Calculated properties

With r2SCAN+rVV10, we obtain for KLiMgTe2 (I-4m2) a volume of 30.4 Å³ per atom.
Calculations on NiO5Pd2 (P-1) with r2SCAN+U+rVV10 yield a volume of 10.7 Å³ per atom.